Calculations on monoclinic CsRbCO3 (C2/c, #15) with r2SCAN yield a nearest neighbours (C–O) of 1.29 Å, a nearest neighbours (Rb–O) of 2.84 Å and a nearest neighbours (Cs–O) of 3.12 Å.

Calculations on orthorhombic YSc2Pt2In3 (Amm2, #38) with r2SCAN yield an absorption of a small sphere in water (400 to 700 nm) of 17 μm²/μm³ and an absorption of a small sphere in water (700 to 1350 nm) of 4.1 μm²/μm³.